First-principles data

formula, symmetry, functional, result
beta-beryllium hydroxide, -, r2SCAN, computed energy gap 6.21 eV
InZn₄As₃, "R3̄m, rhombohedral", HSE06 + spin-orbit coupling, Seebeck coefficient S of the undoped material at 300 K -6 uV/K; Seebeck coefficient S of the undoped material at 600 K -13 uV/K; Seebeck coefficient S of the undoped material at 900 K -18 uV/K